InGaZnO4 (R3m) with Ce on 6.25% of the Ga sites (7.7×10²⁰ cm⁻³), crystal with Ga and Zn in separate layers, periodic array of neutral dopants, at the undoped r2SCAN lattice, no spin-orbit coupling; TASK on r2SCAN geometries (remark: not checked against measurements; its carriers are neither clearly free nor bound); mean energy of the lowest majority-spin Ce f level in the conduction band (above the valence band edge) 3.10 eV; bottom of the lowest majority-spin Ce f level in the conduction band (above the valence band edge) 3.04 eV; top of the lowest majority-spin Ce f level in the conduction band (above the valence band edge) 3.13 eV; filling of the lowest majority-spin Ce f level in the conduction band 91 %; share on Ce of the lowest majority-spin Ce f level in the conduction band 84 %
Ce-doped MgZnO2 (Pmc2₁), 6.25% Ce_Zn, 1.3×10²¹ cm⁻³, ordered alloy, periodic array of neutral dopants, at the undoped r2SCAN lattice, no spin-orbit coupling; LAK on r2SCAN geometries (remark: not checked against measurements); mean energy of the lowest majority-spin Ce f level in the conduction band (above the valence band edge) 3.23 eV; bottom of the lowest majority-spin Ce f level in the conduction band (above the valence band edge) 3.23 eV; top of the lowest majority-spin Ce f level in the conduction band (above the valence band edge) 3.24 eV; filling of the lowest majority-spin Ce f level in the conduction band 100 %; share on Ce of the lowest majority-spin Ce f level in the conduction band 99 %